hydroxyl-covered monoclinic HfO2(-111) with OH densities of 2.3 nm⁻² (terminal) and 2.3 nm⁻² (bridging), surface Hf atom (bonded to 6 O, and to Cl of the adsorbate; 1.6 Å below the adsorbate-free surface's top heavy atom; one of 2 alike) beside intact adsorbed AlCl3, coverage 0.76 per nm²
functional: r²SCAN+rVV10
shortest bond length Hf-O: 2.02 Å
longest bond length Hf-O: 2.27 Å
bond length Hf-Cl (to the adsorbate): 2.62 Å